Simulation summary

Al6Si5 (#167), -0.8% biaxial strain in the (0001) plane
functional: r2SCAN
remark: without LO-TO splitting
highest phonon wavenumber at q = 0 (without LO–TO splitting): 434 cm-1

Si3Ge2Sn (#156)
functional: r2SCAN
remark: without LO-TO splitting
highest phonon wavenumber at q = 0 (without LO–TO splitting): 474 cm-1